Calculated properties

formula & symmetry & system & method & e-ph resistivity at room temperature (I ∥ ab) [μΩ-cm] & phonon-induced electrical resistivity in the c direction at room temperature [μΩ-cm] & electron-phonon coupling constant λ & 300 K electron mean free path [nm] \\
\hline
ordered HfZn₀.₅Cd₀.₅ & P4/mmm & - & r2SCAN & 24.36 & 35.66 & 0.479 & 5.120 \\
CaZrPt2Al & I-4m2 & - & r2SCAN & 64.28 & 69.35 & 0.684 & 2.754 \\
Ag₂RhCu & P4mm & in the unit cell of Ir₂RhCu & r2SCAN & 10.50 & 15.09 & 0.252 & 9.227 \\
Ti3V3C4Si2 & P3m1 & on the lattice of Ti3Ta3C4Si2 & r2SCAN & 33.68 & 87.66 & 0.564 & 4.511 \\